Sc4Co2Au (R-3m), (0001) surface, 7.1 Å film / MS-B86bl / work function φ 2.55 eV
GaZn7Ca2 (P-4m2, #115), Au on the Zn site (site 2 of 5), dopant: Au, 14.3% / r²SCAN / density of electronic states g(E) within roughly 0.4 eV on either side of the Fermi level 0.394 states/eV per atom
GaIn2Mg (I-4m2, #119) / SevenNet-l3i5 (machine-learned potential) (remark: without LO-TO splitting) / maximum zone-center phonon frequency (no LO-TO splitting) 151 cm⁻¹
Bi2Pd4Hf3Sb2 (Fmm2, #42) / GGA-PBEsol / theoretical ε(lowest unoccupied) − ε(highest occupied) 0.191 eV
Bi2LaBa7Se4 (P1, #1), large pair separation / r2SCAN+SOC / density of electronic states g(E) within roughly 0.4 eV on either side of the Fermi level 0.699 states/eV per atom
CuTi2H2(100) slab (I4/mmm, #139), thickness t = 4.7 Å / HSEsol / work function φ 3.47 eV
Cr23C6 (Fm-3m, #225), Zr on the Cr site (12-fold site), 1-in-23 replacement / revTPSS (remark: doubtful: it includes the strain energy of another functional's geometry) / substitution energy E_sub 0.73 eV
Ag2PtMg6(10-10) slab (P-3m1, #164), thickness t = 8.1 Å / r²SCAN (remark: doubtful: the cells may differ in a second way, such as a distortion that only some of them made, so their differences needn't come from the stated change) / work function φ 3.77 eV
ZnCaAsCl (R-3m, #166), isolated sheet, 1 ML / HSEsol / theoretical bandgap 1.74 eV
Cd2Pb8Te3SSe6 (Pm, #6) / GGA-PBEsol (remark: doubtful) / average electron effective mass 0.15 m0
Ni3Ti3GeSi2(10-10) slab (P-62m, #189), thickness t = 21.0 Å / vdW-DF2 / work function φ 3.97 eV
SnGaAu2La(100) slab (P4/nmm, #129), thickness t = 6.8 Å / GGA-PBEsol / surface formation energy 1.08 J/m²
Sn3InPt2Sr2 (Cm, #8) / r²SCAN / shortest nearest-neighbor distance 2.766 angstrom
Co3Rh2Ru2 (Cm, #8) / GGA-PBEsol / magnetization M 0.79 μ_B/atom
gamma′-Co3Ta, Be on the Co site, dopant: Be, 8.33% / r²SCAN / unit cell dimension a 3.595 angstrom / average distance from the dopant site to its 12 nearest neighbors 2.534 angstrom / change in average atomic volume -0.486 %
PdPt2NiGe2 (P3m1), (11-20) surface, 4.0 Å film / GGA-PBEsol / work function φ 4.91 eV
OsTaSb(110) slab (F-43m, #216), thickness t = 8.7 Å / PET-MAD-S 1.6+D3(BJ) (machine-learned potential) / surface formation energy 2.48 J/m²
Hf3Ti3Si4 (Amm2) / PET-MAD-S 1.6 (machine-learned potential) / incompressibility 125 GPa
Lu2Y2S3O4 (Amm2, #38) / GGA-PBEsol / volume per atom 16.0 Å³/atom
Mo3Nb2S7Se3 (Cm, #8), neutral Nb-on-Mo antisite defect (next to 3 S and 3 Se), 45-atom cell, chemical potentials of the pure elements / rVV10 / ΔE_f -0.60 eV
ScTiCu4GaAl (P4/mmm), Ge substituting for Al, 1 in 4 / GGA-PBEsol / substitution energy E_sub 0.51 eV
BaPdNiGa (R3m) / GGA-PBEsol / ΔH_f -0.47 eV/atom
Ga2Co2Y(100) slab (P4/nmm, #129), thickness t = 8.1 Å / GGA-PBEsol / surface formation energy 1.61 J/m²
1T-platinum(IV) selenide, Rh on the Pt site, 1-in-9 replacement / r2SCAN+D3(BJ) / density of electronic states g(E) within roughly 0.4 eV on either side of the Fermi level 0.172 states/eV per atom
ordered In0.25Ga0.75(100) slab (I4/mmm, #139), thickness t = 6.1 Å / HSE (remark: doubtful: it includes the strain energy of another functional's geometry) / surface formation energy 0.51 J/m²
Zr2S(11-20) slab (P-3m1, #164), thickness t = 7.0 Å / r²SCAN / work function φ 3.31 eV
MnW2B2 (P4/mbm, #127), neutral B interstitial, 30 atoms per supercell / GGA-PBEsol (remark: not the ground state; doubtful) / maximum displacement of a host atom from its unrelaxed position 0.286 angstrom
ReK3C4N4O2 (P-1, #2), neutral N-on-C antisite defect (site 1 of 2), 28 atoms per supercell / AM05 / net spin magnetic moment per cell 1 μ_B / largest on-site spin moment 0.222 μ_B
ordered FeSi0.875Ge0.125 (R3, #146) / r²SCAN / D_calc 6.852 g/cm3 / average distance from each atom to its closest neighbor 2.266 angstrom / unit cell dimension a 6.251 angstrom / unit-cell edge length c 15.38 angstrom / average nearest-neighbor distance around Si (CN = 13) 2.543 angstrom / average nearest-neighbor distance around Ge (CN = 13) 2.564 angstrom
WCr2 (P63/mmc), (10-10) surface, 8.2 Å film / GGA-PBEsol / density of electronic states g(E) within roughly 0.2 eV on either side of the Fermi level 1.215 states/eV per atom
Ta10CuPd (P-1) / r2SCAN+SOC / theoretical bandgap 0.00 eV
NbTi4HfN6 (P3m1, #156), neutral Hf-on-Ti antisite defect (site 1 of 4), 48 atoms per supercell / r2SCAN+SOC / density of electronic states g(E) within roughly 0.4 eV on either side of the Fermi level 0.404 states/eV per atom